First-principles data

Within r2SCAN+rVV10, Ca2LaYTe4 (P2/m) is found to have an interband ε2 (3 eV) of 3.0 and an interband ε2 (5 eV) of 9.0.
La<sub>2</sub>ZnIn (P4/mmm) was studied in r2SCAN, where its interband ε2 (3 eV) equals 11 and its interband ε2 (5 eV) equals 6.1.
Within r2SCAN, Y<sub>2</sub>Ni<sub>3</sub>AgSi<sub>4</sub> (P-4m2) is found to have an interband ε2 (0.5 eV) of 34, an interband ε2 (0.75 eV) of 28, an interband ε2 (1 eV) of 24, an interband ε2 (1.25 eV) of 23, an interband ε2 (1.5 eV) of 17 and an interband ε2 (2 eV) of 12.
Within r2SCAN, Nb<sub>2</sub>AuC (R3m) is found to have an interband ε2 (3 eV) of 20 and an interband ε2 (5 eV) of 11.